Simulation summary

[DFT (r2SCAN)] Dy4SnTe3 [No. 139]: ρ_calc = 8.16 g/cm3, energy above the convex hull of competing phases = -1 meV/atom, DOS(EF) = 0.38 per eV per atom
[r2SCAN+rVV10] pyrochlore Bi2Sn2O7 [Fd-3m]: ρ_calc = 8.57 g/cm3, energy above the convex hull of competing phases = 17 meV/atom, E_coh per atom = 4.60 eV atom⁻¹
[DFT (r2SCAN)] Rb2Cd5As4 [No. 63]: ρ_calc = 5.71 g/cm3, energy above the convex hull of competing phases = -8 meV/atom, E_coh per atom = 2.08 eV atom⁻¹
[DFT (r2SCAN)] Ti4SiN3 [No. 194]: ρ_calc = 4.99 g/cm3, energy above the convex hull of competing phases = 32 meV/atom, E_coh per atom = 6.34 eV atom⁻¹, DOS(EF) = 0.44 per eV per atom